Computed values

compound; symmetry; system; functional; remark; result
La2AuSb; P4/mmm; -; PBEsol; -; "density of states within about 0.2 eV of the Fermi energy 1.004 states/eV per atom; average band velocity magnitude at EF 2.906 10⁵ m/s; isotropic shear modulus μ (Hill approximation) 22.48 GPa; modulus of elasticity (Hill average) 60.78 GPa; elastic stiffness coefficient c11 93.03 GPa; elastic stiffness coefficient c12 53.86 GPa"
Ni2AgRu3; P3m1, #156; -; AM05; -; "density of states within about 0.2 eV of the Fermi energy 1.098 states/eV per atom; DOS spin polarization near EF -34.79 %; maximum site-projected spin moment 0.404 Bohr magnetons"
YScAu2Ge2; P3m1; +1.6% biaxial strain in the (0001) plane; r2SCAN; doubtful: the average over energy may be far from the value at the Fermi level itself, and can even change the other way; density of states within about 0.2 eV of the Fermi energy 0.253 states/eV per atom
AuCaC2; Amm2, #38; -; PBEsol; -; "density of states within about 0.2 eV of the Fermi energy 0.255 states/eV per atom; average band velocity magnitude at EF 5.070 10⁵ m/s; isotropic shear modulus μ (Hill approximation) 48.06 GPa; modulus of elasticity (Hill average) 123.1 GPa; polarization-averaged intraband plasma energy 3.675 eV; directionally averaged resistivity–mean free path product 20.47 10⁻¹⁶ Ω m²"
Sn2S; P63/mmc; -; LDA; -; density of states within about 0.2 eV of the Fermi energy 0.379 states/eV per atom
PbHgCu2S4; I-42m, #121; pressure: 2 GPa; r2SCAN+SOC; -; density of states within about 0.2 eV of the Fermi energy 0.196 states/eV per atom
ZnCuY; Cmcm, #63; -; BEEF-vdW; -; density of states within about 0.2 eV of the Fermi energy 0.691 states/eV per atom
AlAg2; P21/m, #11; -; PBEsol; -; density of states within about 0.2 eV of the Fermi energy 0.258 states/eV per atom
InAuCa2; P4/mmm, #123; -; PBEsol; -; density of states within about 0.2 eV of the Fermi energy 0.583 states/eV per atom
VSnS3Se; P3m1; -; rVV10+SOC; -; "density of states within about 0.2 eV of the Fermi energy 0.345 states/eV per atom; maximum site-projected spin moment 1.187 Bohr magnetons; maximum on-site orbital magnetic moment (absolute value) 0.017 Bohr magnetons"
CdZr2N; R-3m; on the lattice of MgZr2N; r2SCAN; -; "density of states within about 0.2 eV of the Fermi energy 0.554 states/eV per atom; average band velocity magnitude at EF 4.017 10⁵ m/s; polarization-averaged intraband plasma energy 4.034 eV; Drude plasma frequency for light polarized in the basal plane 4.253 eV; bare c-axis plasma frequency ωp,c 3.553 eV; directionally averaged resistivity–mean free path product 14.30 10⁻¹⁶ Ω m²"
TaNbTi2C2; P3m1; on the lattice of TaNbMo2C2; r2SCAN-L; -; density of states within about 0.2 eV of the Fermi energy 0.934 states/eV per atom